Calculated properties

NiAsSe (P2_13), (001) facet, 8.8 Å film by r²SCAN -> density of states within about 0.2 eV of the Fermi level 0.468 states/eV per atom
cubic ZrO2 (Fm-3m) by LDA -> bulk modulus 273 GPa [experiment: ZrO2 (cubic, Fm-3m): bulk modulus 239 GPa (film, nanostructure, nanocrystalline, 5-10 nm grains, stabilizer-free, derived from indentation, nanoindentation)]
AlGaInAs3 (P3m1), Al_Ga⁰, 24-atom cell, from the pure elements by SevenNet-l3i5 (machine-learned potential) -> defect formation energy -0.30 eV
Al2O3 (R3m), Ge_Al (5-fold site), 1 in 14 by GGA-PBEsol (remark: doubtful) -> net spin moment of the cell 0.111 μB, largest spin moment on one atom 0.017 μB
RuVN (I-4m2), (100) facet, 8.1 Å film by MACE-MPA-0 (machine-learned potential) -> surface energy 1.35 J/m²
GeSiN2O (Cc), (010) facet, 11.3 Å film by HSE06@PBE -> theoretical smallest direct gap 3.930 eV
ordered Sc0.5Al0.5N (R-3m), Al_Sc⁰, 28-atom cell, from the pure elements by GGA-PBE -> defect formation energy 1.48 eV
Lu2IrAgBi2 (R3m) by GGA-PBEsol -> lattice constant a 4.682 Å, lattice constant c 22.87 Å